Computed values

Compound, Method, Result
oxygen on Os(0001), "BEEF-vdW (VASP, free layers: 2, k points: 12, layers: 4)", "energy of adsorption of oxygen at 1/4 ML surface coverage -2.41 eV; ΔE_ads(O, 1/4 → 1/2 ML) -1.95 eV; differential O chemisorption energy (1/2 → 1 ML) -1.32 eV"
oxygen chemisorbed on a one-atom-thick technetium overlayer on the (111) face of rhodium, the mean of r2SCAN and BEEF-vdW, energy of adsorption of oxygen at 1/4 ML surface coverage -3.64 eV; out-of-plane O vibration frequency at 1/4 monolayer 503 1/cm; energy to exchange the top two layers with adsorbed oxygen 0.37 eV atom⁻¹
oxygen on a monolayer of Tc on Au(111), the mean of r2SCAN and BEEF-vdW, "energy of adsorption of oxygen at 1/4 ML surface coverage -4.20 eV; ΔE_ads(O, 1/4 → 1/2 ML) -4.23 eV; differential O chemisorption energy (1/2 → 1 ML) -3.21 eV; work function change at 1/4 ML -0.28 eV; out-of-plane O vibration frequency at 1/4 monolayer 393 1/cm; energy to exchange the top two layers with adsorbed oxygen 1.4 eV atom⁻¹"
O/Ni(1 ML)/Cu/Zn(0001) (ε = -3%), the mean of r2SCAN and BEEF-vdW, energy of adsorption of oxygen at 1/4 ML surface coverage -2.74 eV; energy to exchange the top two layers with adsorbed oxygen 0.33 eV atom⁻¹
oxygen adsorbed on a Cu bilayer on Ni(111) at a strain of +3%, "r2SCAN (VASP, four layers)", "energy of adsorption of oxygen at 1/4 ML surface coverage -1.76 eV; ΔE_ads(O, 1/4 → 1/2 ML) -0.38 eV; differential O chemisorption energy (1/2 → 1 ML) 1.07 eV"
atomic oxygen on a Th monolayer on Ce/Th(111), "r2SCAN (our DFT code, four layers)", energy of adsorption of oxygen at 1/4 ML surface coverage -5.51 eV; out-of-plane O vibration frequency at 1/4 monolayer 354 1/cm
O/Rh/Ir/Rh(111) at +1% strain, the mean of r2SCAN and BEEF-vdW, "energy of adsorption of oxygen at 1/4 ML surface coverage -1.97 eV; ΔE_ads(O, 1/4 → 1/2 ML) -1.58 eV; differential O chemisorption energy (1/2 → 1 ML) -0.78 eV; energy to exchange the top two layers with adsorbed oxygen 0.24 eV atom⁻¹"
oxygen on a monolayer of Pt on Pt on Pd(111), the mean of r2SCAN and BEEF-vdW, energy of adsorption of oxygen at 1/4 ML surface coverage -1.06 eV; energy to exchange the top two layers with adsorbed oxygen 0.00 eV atom⁻¹
oxygen chemisorbed on a one-atom-thick scandium overlayer on the (0001) face of hafnium, the mean of r2SCAN and BEEF-vdW, "energy of adsorption of oxygen at 1/4 ML surface coverage -6.09 eV; ΔE_ads(O, 1/4 → 1/2 ML) -6.07 eV; differential O chemisorption energy (1/2 → 1 ML) -6.27 eV; out-of-plane O vibration frequency at 1/4 monolayer 318 1/cm; energy to exchange the top two layers with adsorbed oxygen 0.43 eV atom⁻¹"
+4%-strained Re(1 ML)/Pd(111) surface with adsorbed oxygen, "BEEF-vdW (Quantum ESPRESSO, free layers: 3, k points: 12, layers: 6)", "energy of adsorption of oxygen at 1/4 ML surface coverage -4.00 eV; ΔE_ads(O, 1/4 → 1/2 ML) -3.71 eV"
oxygen on a monolayer of Ag on Os(0001) at +1.6% strain, "r2SCAN (VASP, free layers: 2, k points: 12, layers: 6)", energy of adsorption of oxygen at 1/4 ML surface coverage -0.48 eV
-0.4%-strained Co(1 ML)/Cu(111) surface with adsorbed oxygen, "r2SCAN (our DFT code, four layers)", energy of adsorption of oxygen at 1/4 ML surface coverage -3.17 eV
+3%-strained Rh(1 ML)/Ru(0001) surface with adsorbed oxygen, the mean of r2SCAN and BEEF-vdW, "energy of adsorption of oxygen at 1/4 ML surface coverage -1.90 eV; ΔE_ads(O, 1/4 → 1/2 ML) -1.39 eV; differential O chemisorption energy (1/2 → 1 ML) -0.92 eV; work function change at 1/4 ML 0.47 eV; out-of-plane O vibration frequency at 1/4 monolayer 420 1/cm; energy to exchange the top two layers with adsorbed oxygen -0.029 eV atom⁻¹"
O/Tc(1 ML)/Rh/Re(0001), "r2SCAN (VASP, free layers: 2, k points: 12, layers: 4)", energy of adsorption of oxygen at 1/4 ML surface coverage -4.10 eV; work function change at 1/4 ML -0.06 eV
+1%-strained Co(1 ML)/Ni(111) surface with adsorbed oxygen, "RPA (VASP, k points: 16)", energy of adsorption of oxygen at 1/4 ML surface coverage -2.56 eV
oxygen on a monolayer of Ru on Re(0001), "r2SCAN (VASP, free layers: 2, k points: 12, layers: 4)", energy of adsorption of oxygen at 1/4 ML surface coverage -3.14 eV; work function change at 1/4 ML 0.52 eV
O/Re(0001) at -2% strain, the mean of r2SCAN and BEEF-vdW, "energy of adsorption of oxygen at 1/4 ML surface coverage -3.41 eV; ΔE_ads(O, 1/4 → 1/2 ML) -3.29 eV; work function change at 1/4 ML 0.10 eV; out-of-plane O vibration frequency at 1/4 monolayer 559 1/cm; energy to exchange the top two layers with adsorbed oxygen 0.00 eV atom⁻¹"
O_ads on (0001)-oriented Ti, the mean of r2SCAN and BEEF-vdW, "energy of adsorption of oxygen at 1/4 ML surface coverage -6.08 eV; ΔE_ads(O, 1/4 → 1/2 ML) -5.76 eV; differential O chemisorption energy (1/2 → 1 ML) -4.96 eV; work function change at 1/4 ML -0.19 eV; out-of-plane O vibration frequency at 1/4 monolayer 461 1/cm; energy to exchange the top two layers with adsorbed oxygen 0.00 eV atom⁻¹"
O/Pd(111) at +2% strain, "BEEF-vdW (VASP, free layers: 2, k points: 12, layers: 4)", energy of adsorption of oxygen at 1/4 ML surface coverage -1.28 eV; out-of-plane O vibration frequency at 1/4 monolayer 403 1/cm
oxygen on a monolayer of Ru on Ir(111) at +7.5% strain, "BEEF-vdW (VASP, free layers: 3, k points: 12, layers: 6, spin orbit: False)", energy of adsorption of oxygen at 1/4 ML surface coverage -3.13 eV; out-of-plane O vibration frequency at 1/4 monolayer 388 1/cm
atomic oxygen on a Tc monolayer on Cu/Tc(0001), the mean of r2SCAN and BEEF-vdW, "energy of adsorption of oxygen at 1/4 ML surface coverage -3.81 eV; ΔE_ads(O, 1/4 → 1/2 ML) -3.73 eV; differential O chemisorption energy (1/2 → 1 ML) -3.12 eV; work function change at 1/4 ML -0.01 eV; out-of-plane O vibration frequency at 1/4 monolayer 474 1/cm; energy to exchange the top two layers with adsorbed oxygen 0.17 eV atom⁻¹"
oxygen chemisorbed on a one-atom-thick technetium overlayer on the (111) face of platinum, the mean of r2SCAN and BEEF-vdW, "energy of adsorption of oxygen at 1/4 ML surface coverage -3.84 eV; ΔE_ads(O, 1/4 → 1/2 ML) -3.41 eV; differential O chemisorption energy (1/2 → 1 ML) -3.03 eV; work function change at 1/4 ML -0.13 eV; out-of-plane O vibration frequency at 1/4 monolayer 466 1/cm; energy to exchange the top two layers with adsorbed oxygen 0.64 eV atom⁻¹"
O/Ir(111) at +2% strain, HSE06 (our DFT code), energy of adsorption of oxygen at 1/4 ML surface coverage -1.33 eV; work function change at 1/4 ML 0.42 eV